Calculated properties

With MACE-MPA-0 (machine-learned potential), we obtain for CaCdPH in P63mc an elastic constant C44 of 35.50 GPa, a Poisson's ratio (Hill average) of 0.244, a longitudinal speed of sound in a polycrystal of 4.838 km/s, a transverse speed of sound in a polycrystal of 2.815 km/s and an elastic Debye temperature of 346.9 K.
Calculations on CaScSn6 in P4/mmm with PET-OMat-S (machine-learned potential) yield an elastic constant C44 of 17.66 GPa, a Poisson's ratio (Hill average) of 0.359, a longitudinal speed of sound in a polycrystal of 3.273 km/s, a transverse speed of sound in a polycrystal of 1.537 km/s and an elastic Debye temperature of 173.8 K.
In experiments on BaSnO3 (Pm-3m), the longitudinal speed of sound is 6373 m/s (ceramic, 95% dense, ultrasonic pulse-echo) and the Debye temperature is 497 K (single crystal, calorimetric, flux-grown, undoped). In experiments on BaSnO3 (cubic, Pm-3m), the Poisson's ratio is 0.22 (ceramic, 298 K, about 95% dense, derived from measured E and G) and the transverse speed of sound is 3814 m/s (ceramic, about 95% dense, ultrasonic pulse-echo). Calculations on barium metastannate (BaSnO3) in R-3 with MACE-MPA-0 (machine-learned potential) yield an elastic constant C44 of 29.02 GPa, a Poisson's ratio (Hill average) of 0.328, a longitudinal speed of sound in a polycrystal of 4.618 km/s, a transverse speed of sound in a polycrystal of 2.338 km/s and an elastic Debye temperature of 304.1 K.
With r²SCAN, we obtain for HfPtSi in P-62m an elastic constant C44 of 98.35 GPa, a Poisson's ratio (Hill average) of 0.313, a longitudinal speed of sound in a polycrystal of 4.780 km/s, a transverse speed of sound in a polycrystal of 2.493 km/s and an elastic Debye temperature of 329.2 K.
Calculations on F6InRu in R-3m with r²SCAN (remark: not the ground state) yield an elastic constant C44 of 5.65 GPa, a largest spin moment on one atom of 1.781 μB, a Poisson's ratio (Hill average) of 0.280, a longitudinal speed of sound in a polycrystal of 2.322 km/s, a transverse speed of sound in a polycrystal of 1.284 km/s and an elastic Debye temperature of 171.8 K.
With vdW-DF2, we obtain for tungsten(IV) oxide (WO2) in Fm-3m an elastic constant C44 of 75.96 GPa and a Poisson's ratio (Hill average) of 0.388.
Calculations on CuGe2Mg4Pd in P-6m2 with PET-OMat-S (machine-learned potential) yield an elastic constant C44 of 30.80 GPa, a Poisson's ratio (Hill average) of 0.295, a longitudinal speed of sound in a polycrystal of 4.722 km/s, a transverse speed of sound in a polycrystal of 2.547 km/s and an elastic Debye temperature of 322.4 K.
With PET-OMat-S (machine-learned potential), we obtain for WPt4Ag3 in I4/mmm an elastic constant C44 of 68.30 GPa, a Poisson's ratio (Hill average) of 0.344, a longitudinal speed of sound in a polycrystal of 3.899 km/s, a transverse speed of sound in a polycrystal of 1.899 km/s and an elastic Debye temperature of 250.5 K.
Calculations on CoGeHfLi in F-43m with WC yield an elastic constant C44 of 103.0 GPa, a Poisson's ratio (Hill average) of 0.256, a longitudinal speed of sound in a polycrystal of 5.155 km/s, a transverse speed of sound in a polycrystal of 2.954 km/s and an elastic Debye temperature of 412.3 K.
With PET-OMAD-S (machine-learned potential), we obtain for LiNaS4Ta2 in P-3m1 an elastic constant C44 of 44.44 GPa, a Poisson's ratio (Hill average) of 0.237, a longitudinal speed of sound in a polycrystal of 4.770 km/s, a transverse speed of sound in a polycrystal of 2.800 km/s and an elastic Debye temperature of 364.2 K.
Calculations on Fe2GaMn4Pb in P-4m2 with SevenNet-l3i5 (machine-learned potential) (remark: not the ground state; doubtful: it relaxed to a cell whose proportions differ from the given one's by over 8%) yield an elastic constant C44 of 73.60 GPa and a Poisson's ratio (Hill average) of 0.296.
Calculations on Ag7Pt2 in I4/mmm with EAM (force field) yield an elastic constant C44 of 48.93 GPa, a Poisson's ratio (Hill average) of 0.353, a longitudinal speed of sound in a polycrystal of 3.623 km/s, a transverse speed of sound in a polycrystal of 1.727 km/s and an elastic Debye temperature of 228.3 K.
Calculations on InSiO3 in P-31m (on the lattice of InGeO3) with SevenNet-l3i5 (machine-learned potential) yield an elastic constant C44 of 32.43 GPa, a Poisson's ratio (Hill average) of 0.267, a longitudinal speed of sound in a polycrystal of 5.694 km/s, a transverse speed of sound in a polycrystal of 3.211 km/s and an elastic Debye temperature of 429.4 K.
Calculations on Pd3NiSn2Sb6 in R-3 with MACE-MPA-0 (machine-learned potential) yield an elastic constant C44 of 21.65 GPa, a Poisson's ratio (Hill average) of 0.381, a longitudinal speed of sound in a polycrystal of 3.605 km/s, a transverse speed of sound in a polycrystal of 1.583 km/s and an elastic Debye temperature of 187.2 K.
Calculations on CaLa2Se3 in P-3m1 with SevenNet-0 (machine-learned potential) yield an elastic constant C44 of 36.01 GPa, a Poisson's ratio (Hill average) of 0.343, a longitudinal speed of sound in a polycrystal of 3.947 km/s, a transverse speed of sound in a polycrystal of 1.930 km/s and an elastic Debye temperature of 213.1 K.
With GGA-PBEsol, we obtain for BaCdPt in P4/nmm an elastic constant C44 of 24.60 GPa, a Poisson's ratio (Hill average) of 0.334, a longitudinal speed of sound in a polycrystal of 2.823 km/s, a transverse speed of sound in a polycrystal of 1.408 km/s and an elastic Debye temperature of 158.5 K.
Calculations on Mg2S5Se2Sn5 in R3m with PET-OMAD-S (machine-learned potential) yield an elastic constant C44 of 45.32 GPa, a Poisson's ratio (Hill average) of 0.295, a longitudinal speed of sound in a polycrystal of 4.395 km/s, a transverse speed of sound in a polycrystal of 2.370 km/s and an elastic Debye temperature of 278.5 K.
Calculations on AlAsSSi in P3m1 with PET-OMAD-S+D3(BJ) (machine-learned potential) (remark: doubtful: it relaxed to a cell whose proportions differ from the given one's by over 8%) yield an elastic constant C44 of 16.31 GPa and a Poisson's ratio (Hill average) of 0.244.
With EAM (force field), we obtain for Ag2Cu5 in I4/mmm (started as I4/mmm) an elastic constant C44 of 66.24 GPa, a Poisson's ratio (Hill average) of 0.353, a longitudinal speed of sound in a polycrystal of 4.565 km/s, a transverse speed of sound in a polycrystal of 2.174 km/s and an elastic Debye temperature of 307.1 K.
Calculations on Cd2Mg3Se6Zn in P3m1 with PET-OMat-S (machine-learned potential) yield an elastic constant C44 of 15.06 GPa, a Poisson's ratio (Hill average) of 0.338, a longitudinal speed of sound in a polycrystal of 4.016 km/s, a transverse speed of sound in a polycrystal of 1.986 km/s and an elastic Debye temperature of 220.2 K.
With MACE-MPA-0 (machine-learned potential), we obtain for Ta5Fe in P4/mmm an elastic constant C44 of 56.16 GPa, a Poisson's ratio (Hill average) of 0.389, a longitudinal speed of sound in a polycrystal of 4.373 km/s, a transverse speed of sound in a polycrystal of 1.867 km/s and an elastic Debye temperature of 244.2 K.
With r²SCAN, we obtain for BiISr2 in P4/mmm an elastic constant C44 of 11.77 GPa, a Poisson's ratio (Hill average) of 0.241, a longitudinal speed of sound in a polycrystal of 3.086 km/s, a transverse speed of sound in a polycrystal of 1.803 km/s and an elastic Debye temperature of 174.5 K.
With Stillinger-Weber (force field), we obtain for CdHgSTe in P3m1 an elastic constant C44 of 21.16 GPa, a Poisson's ratio (Hill average) of 0.308, a longitudinal speed of sound in a polycrystal of 3.350 km/s, a transverse speed of sound in a polycrystal of 1.764 km/s and an elastic Debye temperature of 191.2 K.
Calculations on Hf3N6NbZr2 in P3m1 with PET-OMAD-S (machine-learned potential) yield an elastic constant C44 of 134.0 GPa, a Poisson's ratio (Hill average) of 0.256, a longitudinal speed of sound in a polycrystal of 6.354 km/s, a transverse speed of sound in a polycrystal of 3.640 km/s and an elastic Debye temperature of 536.3 K.
Measurements on Mo (Im-3m) find a C44 of 109 GPa (bcc, single crystal, 300 K), a Poisson's ratio of 0.321 (bcc, 293 K), a longitudinal speed of sound of 6.37 km/s (bcc, at 2.25 MHz), a transverse speed of sound of 3350 m/s (bcc) and a Debye temperature of 377 K (b.c.c., 298 K). Calculations on molybdenum (Mo) in Im-3m with GGA-PBEsol yield an elastic constant C44 of 111.7 GPa, a Poisson's ratio (Hill average) of 0.298, a longitudinal speed of sound in a polycrystal of 6.580 km/s, a transverse speed of sound in a polycrystal of 3.529 km/s and an elastic Debye temperature of 472.4 K.
With EAM (force field), we obtain for Ti4MoPt3 in P4/mmm (remark: doubtful: it relaxed to a cell whose proportions differ from the given one's by over 8%) an elastic constant C44 of 85.66 GPa and a Poisson's ratio (Hill average) of 0.380.
With PET-OMAD-S (machine-learned potential), we obtain for AgLi3Sc4Se8 in P-3m1 an elastic constant C44 of 20.93 GPa, a Poisson's ratio (Hill average) of 0.271, a longitudinal speed of sound in a polycrystal of 4.290 km/s, a transverse speed of sound in a polycrystal of 2.404 km/s and an elastic Debye temperature of 292.5 K.
Calculations on CdHg4Se2Te3 in I-4m2 with Stillinger-Weber (force field) yield an elastic constant C44 of 20.45 GPa, a Poisson's ratio (Hill average) of 0.335, a longitudinal speed of sound in a polycrystal of 2.981 km/s, a transverse speed of sound in a polycrystal of 1.483 km/s and an elastic Debye temperature of 157.0 K.
Calculations on HgKRbTe in F-43m with optB88-vdW yield an elastic constant C44 of 12.54 GPa, a Poisson's ratio (Hill average) of 0.267, a longitudinal speed of sound in a polycrystal of 2.541 km/s, a transverse speed of sound in a polycrystal of 1.433 km/s and an elastic Debye temperature of 142.7 K.
With GGA-PBEsol, we obtain for Cl6Ge2LiNa in R3 an elastic constant C44 of 6.46 GPa, a Poisson's ratio (Hill average) of 0.260, a longitudinal speed of sound in a polycrystal of 2.498 km/s, a transverse speed of sound in a polycrystal of 1.423 km/s and an elastic Debye temperature of 160.4 K.
With PET-OMat-S (machine-learned potential), we obtain for GaMgNi in I4mm an elastic constant C44 of 67.34 GPa, a Poisson's ratio (Hill average) of 0.286, a longitudinal speed of sound in a polycrystal of 4.843 km/s, a transverse speed of sound in a polycrystal of 2.650 km/s and an elastic Debye temperature of 358.0 K.
Calculations on BaNi2Rh3 in P6/mmm with PET-OMat-S (machine-learned potential) yield an elastic constant C44 of 61.17 GPa, a Poisson's ratio (Hill average) of 0.323, a longitudinal speed of sound in a polycrystal of 4.545 km/s, a transverse speed of sound in a polycrystal of 2.322 km/s and an elastic Debye temperature of 299.9 K.